{"compound": "free-standing (011) slab of polar orthorhombic (Pca21) ZrO2 with 8 cation layers", "system": "clean slab at +3% equibiaxial strain, polar axis along [001], surfaces named for the initial (as-cut) polarization direction", "method": "HSE06 on r2SCAN+rVV10 geometries", "remark": "not checked against measurements; the film left that phase as it relaxed, and what it became depends on the search; the k-mesh can miss a band edge", "ionisation energy E_I on the P+ side [eV]": 6.99, "ionization energy of the negative polar surface [eV]": 6.99, "electron affinity χ of the positively poled surface [eV]": 1.66, "EA of the negatively polarized surface [eV]": 1.66, "computed energy band gap (counting any surface states) [eV]": 5.3}
{"compound": "vacuum-separated HfO2 (011) slab containing 8 cation layers and constructed from the monoclinic structure (space group P21/c)", "system": "with 3 adsorbed H2O per face in a 37 Å² surface unit cell", "method": "r2SCAN+rVV10", "remark": "not checked against measurements; sensitive to the arrangement of H; the k-mesh can miss a band edge", "ionisation potential averaged over the two faces [eV]": 5.92, "electron affinity χ (two-surface average) [eV]": 1.21, "computed energy band gap (counting any surface states) [eV]": 4.7}
{"compound": "a free-standing (112) film of 6 cation layers cut from anatase (I41/amd) TiO2", "system": "with 1 × (3 O replaced by 2 N) on each face per 29 Å² cell", "method": "r2SCAN+rVV10", "remark": "not checked against measurements; the k-mesh can miss a band edge", "ionisation potential averaged over the two faces [eV]": 6.83, "electron affinity χ (two-surface average) [eV]": 4.20, "computed energy band gap (counting any surface states) [eV]": 2.6}
{"compound": "vacuum-separated Hf0.5Zr0.5O2 (112) slab containing 8 cation planes and constructed from the tetragonal structure (space group P42/nmc)", "system": "indexed with a = 3.6 Å, b = 3.6 Å, c = 5.2 Å, alternating Hf/Zr layers, coverage of 3 NH3 per 37 Å² surface cell on each side", "method": "r2SCAN+rVV10", "remark": "the same calculation in HSE06 missed its lab check; it may have no barrier to the lower form; some molecules are loosely bound and turn easily; sensitive to the arrangement of H; only metastable; the k-mesh can miss a band edge", "depth of the bulk valence band maximum below the average of the two surface vacuum levels [eV]": 5.17}
{"compound": "a free-standing (110) film of 10 cation layers cut from zinc blende (F-43m) ZnO", "system": "indexed on a 4.5 × 4.5 × 4.5 Å cell, bare", "method": "one-shot HSE06 on r2SCAN+rVV10 orbitals and geometries", "remark": "this method missed its lab check; the k-mesh can miss a band edge", "depth of the bulk valence band maximum below the average of the two surface vacuum levels [eV]": 7.24}
{"compound": "substrate-free alpha-Ga2O3 film (R-3c corundum) with (0001) orientation and 8 layers of cations", "system": "indices in the a, b, c = 5.0, 5.0, 13.4 Å setting, adsorbate-free", "method": "r2SCAN+rVV10", "remark": "not checked against measurements; the k-mesh can miss a band edge", "ionisation potential averaged over the two faces [eV]": 7.11, "electron affinity χ (two-surface average) [eV]": 3.61, "computed energy band gap (counting any surface states) [eV]": 3.5}